First-principles data

1. La$_{3}$Ir$_{7}$Ga$_{2}$ (space group R-3m, rhombohedral): DFT (r2SCAN) density of states at the Fermi level with spin-orbit coupling 0.60 per eV per atom
2. Ca3Au7Ge4 (space group C2/m): DFT (r2SCAN) volume 20.1 Å3/atom
3. K$_{2}$Zr(OH)$_{6}$ (space group R-3, rhombohedral): DFT (r2SCAN) K 3p electron count per atom (filled states) 6.0, normalized first moment of the occupied K 3p projected density of states about the VBM -10.97 eV, Zr 4d electron count per atom (filled states) 1.8, normalized first moment of the occupied Zr 4d projected density of states about the VBM -2.60 eV, O 2p electron count per atom (filled states) 5.1, normalized first moment of the occupied O 2p projected density of states about the VBM -1.68 eV
4. Co$_{6}$Ni$_{8}$Pt (space group R-3, rhombohedral): DFT (r2SCAN) density of states at the Fermi level with spin-orbit coupling 1.01 per eV per atom, atomisation energy per atom including spin-orbit effects 4.63 eV atom⁻¹
5. LaRuC$_{2}$ (space group Amm2, orthorhombic): DFT (r2SCAN) enthalpy of formation -0.25 eV atom⁻¹
6. Hf$_{5}$Co$_{3}$ (space group P6$_{3}$/mcm, hexagonal): DFT (r2SCAN) minimum Hf–Co interatomic distance 2.65 Å
7. TiNbMnRh (space group P4mm): DFT (r2SCAN) volume-normalised absorption cross-section of a small spherical particle in water over 400–700 nm 11 μm²/μm³, volume-normalised absorption cross-section of a small spherical particle in water over 700–1350 nm 3.6 μm²/μm³
8. Ca$_{3}$Ni$_{7}$Al$_{2}$ (space group R-3m, rhombohedral): DFT (r2SCAN) absorptive part of the interband relative permittivity at 3 eV 8.1, absorptive part of the interband relative permittivity at 5 eV 4.7
9. CsK$_{2}$LiH$_{4}$ (space group Cmcm, orthorhombic): DFT (r2SCAN) enthalpy of formation -0.30 eV atom⁻¹
10. Ba$_{2}$Rh$_{3}$AgSn$_{4}$ (space group P-4m2, tetragonal): DFT (r2SCAN) absorptive part of the interband relative permittivity at 0.5 eV 82, absorptive part of the interband relative permittivity at 0.75 eV 45, absorptive part of the interband relative permittivity at 1 eV 31, absorptive part of the interband relative permittivity at 1.25 eV 21, absorptive part of the interband relative permittivity at 1.5 eV 15, absorptive part of the interband relative permittivity at 2 eV 10
11. PdAuF$_{4}$ (space group C2/c, monoclinic): DFT (r2SCAN) maximum local spin magnetic moment μ$_{spin}$ within a sphere 0.83 μB
12. MnRu6Si5 (space group Cmmm): DFT (r2SCAN) ω$_{p}$ 3.28 eV, square root of the mean-square Fermi velocity 4.69 ×10⁵ m/s, ρ$_{0λ}$ product 23.3 ×10⁻¹⁶ Ω m², lowest free-carrier plasma energy 2.62 eV, maximum plasma energy ħω_p 4.17 eV, resistivity–mean free path product along the best axis 13.5 ×10⁻¹⁶ Ω m²